First-principles data

r²SCAN predicts that an H atom (of a hydroxyl; nearest O at 0.971 and 1.84 Å; its O has Zn at 1.94 Å (which has 5 O), In at 2.41 Å (5 O)) at interstitial H (charge -1; as a hydroxyl; nearest metals Zn at 2.3 Å, Ga at 2.3 Å, In at 2.5 Å, Ga at 2.8 Å and In at 2.8 Å) in amorphous InGaZnO4 (cooled at 3 K/ps) (remark: such values missed their lab check, which had only other elements; a learned potential made the glass; it may ionize in a larger cell; metals trap two of the electrons, and in HSE06 such forms are almost never as stable as charge +1) has a C_Q (e²qQ/h) of ²H of 0.276 MHz and an EFG asymmetry parameter η of 0.03.